Interstitial H in C (space group Fd-3m) (neutral, 1 unpaired electron, 1e20 defects/cm³) was studied in r2SCAN + T-matrix and Boltzmann transport (remark: this method missed its lab check; leaves out scattering by the defect's spin or reorientation), where its mean phonon-defect scattering rate (4 THz) equals 0.060 ns⁻¹, its mean phonon-defect scattering rate (6 THz) equals 0.33 ns⁻¹, its mean phonon-defect scattering rate (8 THz) equals 1.2 ns⁻¹, its mean phonon-defect scattering rate (12 THz) equals 10 ns⁻¹, its mean phonon-defect scattering rate (16 THz) equals 83 ns⁻¹ and its mean phonon-defect scattering rate (24 THz) equals 63 ns⁻¹.
Within rev-vdW-DF2//r2SCAN+rVV10, the etch step (*O)2Si(OH)2 + HCOOH(g) → (*O)Si(OCHO)(OH)2 + *OH (HCOOH breaking the Si-O back bond; once the site has reacted with 1 H2O) on amorphous SiO2 slab terminated with OH at an areal density of 4.1 nm⁻² (Si site with initial Si-O bond lengths of 1.61, 1.63, 1.63 and 1.63 Å, cleavage of the 1.63 Å bond, 1.45 nm² surface cell) (remark: r2SCAN+rVV10 missed its lab check on barriers; one patch of a glass that a learned potential made; one site of one small amorphous model; the surface is metastable, as it has a lower form) is found to have an activation barrier (from the adsorbed state) of 1.35 eV, a transition-state energy (relative to the separated reactants) of 0.53 eV and a reverse barrier of 0.52 eV.
Within rev-vdW-DF2//r2SCAN+rVV10, the reaction O-H* + Ir(acac)3 → O-Ir(acac)2* + Hacac (first ligand exchange) on monoclinic HfO2(-111) ALD starting surface with 2.3 terminal hydroxyls and 2.3 bridging hydroxyls (OH) per nm² (slab model with a 1.31 nm² lateral cell) (remark: not checked against measurements; a structure isn't fully relaxed; that state lies past the path's highest saddle) is found to have an adsorption energy before reaction (negative if bound) of -1.66 eV.
V_O defect in amorphous InGaZnO4 with a low density of 4.75 g/cm³ was studied in HISS (remark: a learned potential made the glass; leaves out levels buried in the valence band), where its standard deviation over sites of the filled Kohn-Sham defect level (charge 0) equals 0.49 eV.